Within HSE06 on r2SCAN geometries, an In atom (bonded to 5 O; to 6 O without the defect; 2.59 Å from the defect) at an O vacancy (charge +2; the missing O was bonded to 4 In; nearest metals In at 2.5 Å, In at 2.6 Å, In at 2.6 Å, In at 2.8 Å and In at 3.3 Å) in amorphous In2O3 (remark: such values missed their lab check, which had only other elements; a learned potential made the glass) is found to have a ¹¹⁵In nuclear quadrupole coupling constant (C_Q) of 319 MHz.
V_O defect in the interface region of a-HfO2 on a-Al2O3 (0.1 Å into the amorphous Al2O3 from interface 1, total charge 0, reaction: the O vacancy + H2 → 2 H on its cations) was studied in RPBE (remark: one path at one site in one model; more than one step, with one saddle converged; a lower spin state wasn't relaxed; not checked against measurements), where its ΔE‡ (forward) equals 0.87 eV and its back-reaction barrier, Eb,rev equals 1.73 eV.
An In atom (bonded to 5 O at 2.04 to 2.20 Å) in amorphous In-Ga-Zn oxide (In:Ga:Zn = 2:3:1) (defect-free, quenched sample 1) was studied in r2SCAN with semicore states (remark: such values missed their lab check, which had only other elements; a learned potential made the glass), where its ¹¹⁵In nuclear quadrupole coupling constant (C_Q) equals 295 MHz.
Within rev-vdW-DF2, CH2* on Si-terminated Mo3Si(110) (remark: this method missed its lab check) is found to have a ΔE_form (ref. CH4(g) and H2(g)) of 0.89 eV.